DFT results

Formula, System, Functional, Remark, Result
hydroxylated monoclinic HfO₂(001) surface (7.6 bridging OH/nm²), "C atom (bonded to 2 O and C) of intact adsorbed acetic acid, coverage 0.95 per nm²", PBEsol ΔSCF on r2SCAN+rVV10 geometries, "not checked against measurements; at best metastable, as a reacted form is lower; less sure, as electrons probably drifted into a level that the hole pulls down", ΔBE(C 1s) vs. C bonded to 2 O and C in AcOH(g) -0.78 eV
(101) surface of α-cristobalite SiO₂ with a single-silanol density of 4.9 nm⁻², "C atom (in C4H12NSi; bonded to 3 H and N; one of 2 alike) of the adsorbed product of the step O-H* + SiMe2(NMe2)2 → O-SiMe2(NMe2)* + HNMe2, coverage 0.61 per nm²", r2SCAN ΔSCF on r2SCAN+rVV10 geometries, not checked against measurements; the product may have lower forms, "C 1s photoemission peak shift on the binding-energy scale, taking C coordinated to 3 H and one N in vapor-phase SiMe2(NMe2)2 as zero 0.22 eV"